First-principles data

| Compound | Case | Theory | Remark | Result |
|---|---|---|---|---|
| hydroxylated monoclinic HfO2(-111), with 2.3 terminal OH and 2.3 bridging OH per nm² | surface Hf atom (bonded to 6 O, and to F of the adsorbate; 1.8 Å below the adsorbate-free surface's top heavy atom) beside intact adsorbed SF4, coverage 0.76 per nm² | r2SCAN ΔSCF on r2SCAN+rVV10 geometries | its lab check passed, but had no case like this; partly dissociated, with a bond stretched by over 18%; its calibration, in a metal, may not carry over; at best metastable, as a reacted form is lower; less sure for a transition metal in a compound | Hf 4f7/2 binding energy (referenced to the vacuum level of the adsorbate-free surface, calibrated to one measured line) 21.51 eV |
| bare CoSi2(111), ending in a Si-Co-Si trilayer | Co atom (bonded to 4 C and Co, and to Si of the surface) of intact adsorbed Co2(CO)8, coverage 0.91 per nm² | r2SCAN ΔSCF on r2SCAN+rVV10 geometries | its lab check passed, but had no case like this; at best metastable, as a reacted form is lower; less sure for a transition metal in a compound | binding energy offset of the cobalt 2p3/2 photoemission peak from the substrate's own peak 1.85 eV; initial-state contribution to the substrate-referenced cobalt 2p3/2 binding-energy shift 1.83 eV; final-state contribution to the Co 2p3/2 core-level shift relative to the substrate peak 0.02 eV |
| SiO2 | recoiling Si atom, α-quartz structure, bonded to 4 O, 180-atom cell at 0 K, kicked along [0.27 -1 0.73 -0.64], 49° from pointing at a bonded neighbour, on a line that passes 1.2 Å from the O atom 3.3 Å ahead, one trajectory after a recoil of 35.7 eV | r2SCAN molecular dynamics | - | number of oxygen vacancies remaining 0.00; number of silicon vacancies remaining 0.00; residual misplaced atom count (interstitial, shifted or anti-site) 3; number of atoms relocated to another lattice site of their own species 0.00; distance between the initial and final positions of the primary knock-on atom (PKA) 1.4 Å |
| calcium-doped monoclinic HfO2, S.G. P21/c, 3.12% cation-site doping, O-site vacancies 1.56% compensating and 3.12% uncompensated | zero external stress, random alloy modelled by one Hf31CaO61 SQS | DFT (PBEsol) | not checked against measurements; a structure wasn't relaxed in its final electronic state; sensitive to the k-mesh or electronic state | E − E_Pca2_1 -46.9 meV per formula unit |
| lone B ad-atom directly on RuAl(110), with no layer in between | - | rev-vdW-DF2 | not checked against measurements | atomic adsorption energy with respect to the isolated atom (negative means binding) -6.379 eV |
| SiO2/Si0.5Ge0.5(001) with the substrate at its relaxed lattice constant | O atom (bonded to 2 Si at 1.61 to 1.63 Å with an angle of 136°; 3.3 Å from the defect's centre; 1.4 Å into the amorphous SiO2 from the interface) at a Ge dangling bond (backed by two Si and one Ge) (charge 0; spin moment 1 μB; 0.9 Å into the Si0.5Ge0.5 from the interface) in a stack | r2SCAN ΔSCF on HSE06 geometries | atoms' shifts narrowly missed their lab check; one small model of the interface; the alloy is an ordered stand-in; the mean of any spin-split line | ΔBE (O 1s, same atom, with defect minus without) -0.05 eV |
| interstitial O near the interface of amorphous SiO2 on amorphous InGaZnO4 | 1.8 Å into the amorphous InGaZnO4 from interface 1, bonded to 1 In + 1 Si + 1 Zn at charge +2, bonded to 1 In + 1 Si + 1 Zn at charge -2 | HISS | one site in one model; includes a wider rearrangement of the stack; the defect moves or rebonds away from this site; not converged with the cell's size; its depth differs with its charge; the same calculation in HSE06 missed its lab check | (0/-2) charge transition level above the a-InGaZnO4 VBM 2.27 eV |
| a CuInP2S6-type monolayer of CuInP2Se6 | at +1% biaxial strain, in a form with the mobile ion in the middle plane, moved towards the phosphorus, on the polar form's lattice | r2SCAN+rVV10 | not checked against measurements | energy difference from the polar phase 136.56 meV per 10-atom cell |